Task: estimate the HSE06 on r²SCAN geometries result for a Ga atom (bonded to 4 O; 2.69 Å from the defect) at interstitial H (charge -1; as a hydroxyl; nearest metals Zn at 2.5 Å, Ga at 2.5 Å, Zn at 2.6 Å, Ga at 2.7 Å and Zn at 2.8 Å) in amorphous 1:1:2 indium-gallium-zinc oxide (remark: such values missed their lab check; a learned potential made the glass; metals trap two of the electrons, and in HSE06 such forms are almost never as stable as charge +1; includes a lasting rearrangement of the glass).
Answer: nuclear quadrupole coupling constant C_Q of ⁷¹Ga 22.9 MHz

Q: What does HSE06 on r²SCAN geometries give for silicon on the aluminum sublattice at the Al-core 30° Shockley partial dislocation in AlAs in F-43m (Burgers vector 1/6⟨112⟩, line along ⟨110⟩, glide plane (111), core structure: glide set, with its core atoms paired along the line, one defect per 16.1 Å of line) (remark: the same calculation in r2SCAN missed its lab check in Si; includes the potential of a charged line, which depends on the cell)?
A: The defect–dislocation interaction energy at defect charge q = +1, with attraction counted as positive is 1.07 eV.